First-principles data

According to DFT (PBEsol), CuPt2Li in #25 has a resistivity ρ at 300 K of 5.6 μΩ cm.

According to r2SCAN meta-GGA, Al2La2Br in #194 has a resistivity ρ at 300 K of 31.5 μΩ cm.

At the r2SCAN meta-GGA level, CoMoP2 in #194 shows a resistivity ρ at 300 K of 27.2 μΩ cm.

At the r2SCAN meta-GGA level, Zr2SiSb3 in #115 shows a resistivity ρ at 300 K of 29.8 μΩ cm.